Simulation summary

compound & symmetry & method & result & measured \\
\hline
Ba2ClLaN2 & Pc & DFT (r2SCAN) & high-frequency dielectric constant ε∞ 5.76 & - \\
O5Sr3 & C2/m & DFT (r2SCAN) & high-frequency dielectric constant ε∞ 3.26; minimum optical phonon frequency at q = 0 73 cm^-1; top of the phonon spectrum at Γ with the LO–TO correction applied 959 cm^-1; lowest IR-active phonon frequency 95 cm^-1; static birefringence 1.57 & - \\
CaTa4O11 & P6322 & DFT (r2SCAN) & high-frequency dielectric constant ε∞ 4.74; minimum optical phonon frequency at q = 0 63 cm^-1; top of the phonon spectrum at Γ with the LO–TO correction applied 908 cm^-1; mean polar phonon frequency 167 cm^-1 & - \\
potassium gold sulfide KAuS & Cmcm & DFT (r2SCAN) & high-frequency dielectric constant ε∞ 4.34; min. optical phonon freq. 44 cm^-1; top of the phonon spectrum at Γ with the LO–TO correction applied 341 cm^-1; vibrational frequency of potassium moving in phase with its own copies 107 cm^-1 & - \\
zinc-blende GeSi & F-43m & DFT (r2SCAN) & high-frequency dielectric constant ε∞ 12.87 & - \\
Pb2HoSbO6 & P21/c & DFT (r2SCAN) & high-frequency dielectric constant ε∞ 5.26; minimum optical phonon frequency at q = 0 -5 cm^-1; top of the phonon spectrum at Γ with the LO–TO correction applied 745 cm^-1 & - \\
copper titanium selenide Cu4TiSe4 & P-43m & DFT (r2SCAN) & high-frequency dielectric constant ε∞ 9.61; minimum optical phonon frequency at q = 0 70 cm^-1; top of the phonon spectrum at Γ with the LO–TO correction applied 339 cm^-1; Pekar factor 1/ε∞ − 1/ε_0 0.0098 & - \\
half-Heusler CdLiSb & - & DFT (r2SCAN) & high-frequency dielectric constant ε∞ 12.31 & - \\
barium aluminum oxide & R3 & DFT (r2SCAN) & high-frequency dielectric constant ε∞ 2.75; minimum optical phonon frequency at q = 0 -48 cm^-1; top of the phonon spectrum at Γ with the LO–TO correction applied 994 cm^-1 & - \\
α-CaAlF5 & C2/c & DFT (r2SCAN) & high-frequency dielectric constant ε∞ 1.96 & - \\
MgSb2O6 & P42/mnm & DFT (r2SCAN) & high-frequency dielectric constant ε∞ 3.82; minimum optical phonon frequency at q = 0 114 cm^-1; top of the phonon spectrum at Γ with the LO–TO correction applied 799 cm^-1; mean polar phonon frequency 340 cm^-1 & - \\
AlF12LiMg2Na4 & P-1 & DFT (r2SCAN) & high-frequency dielectric constant ε∞ 1.90; min. optical phonon freq. 100 cm^-1; top of the phonon spectrum at Γ with the LO–TO correction applied 683 cm^-1; Pekar factor 1/ε∞ − 1/ε_0 0.389 & - \\
SnIBr & Pnma & DFT (r2SCAN) & high-frequency dielectric constant ε∞ 6.28 & - \\
Cl4FInZr & C2/m & DFT (r2SCAN) & high-frequency dielectric constant ε∞ 3.84 & - \\
BrMoTe4 & P-1 & DFT (r2SCAN) & high-frequency dielectric constant ε∞ 10.25 & - \\
cesium gallium selenide Cs2Ga18Se19 & P-6 & DFT (r2SCAN) & high-frequency dielectric constant ε∞ 5.01 & - \\
IrKO8S2 & C2/m & DFT (r2SCAN) & high-frequency dielectric constant ε∞ 2.96; minimum optical phonon frequency at q = 0 -23 cm^-1; top of the phonon spectrum at Γ with the LO–TO correction applied 1287 cm^-1; static birefringence 0.68 & - \\
AsPPd & Cc & DFT (r2SCAN) & high-frequency dielectric constant ε∞ 19.43; minimum optical phonon frequency at q = 0 99 cm^-1; top of the phonon spectrum at Γ with the LO–TO correction applied 395 cm^-1 & - \\
Al2ClF25Sr10 & Fd-3m & DFT (r2SCAN) & high-frequency dielectric constant ε∞ 2.25; minimum optical phonon frequency at q = 0 77 cm^-1; top of the phonon spectrum at Γ with the LO–TO correction applied 695 cm^-1; mean polar phonon frequency 154 cm^-1 & - \\
aluminum orthotantalate & P3_121 & DFT (r2SCAN) & high-frequency dielectric constant ε∞ 2.66 & - \\
silicon(IV) oxide & Pmn2_1 & DFT (r2SCAN) & high-frequency dielectric constant ε∞ 2.14 & SiO2 (amorphous): electronic permittivity = 2.1 \\
Rb5K7Se6 & Amm2 & DFT (r2SCAN) & high-frequency dielectric constant ε∞ 3.48 & - \\
bismuth scandium molybdenum oxide BiScMoO6 & Pca2_1 & DFT (r2SCAN) & high-frequency dielectric constant ε∞ 5.43; minimum optical phonon frequency at q = 0 49 cm^-1; top of the phonon spectrum at Γ with the LO–TO correction applied 914 cm^-1; mean polar phonon frequency 128 cm^-1 & - \\
Li2GeF6 & P42/mnm & DFT (r2SCAN) & high-frequency dielectric constant ε∞ 2.06; minimum optical phonon frequency at q = 0 74 cm^-1; top of the phonon spectrum at Γ with the LO–TO correction applied 680 cm^-1; lowest IR-active phonon frequency 250 cm^-1; static birefringence 0.14 & - \\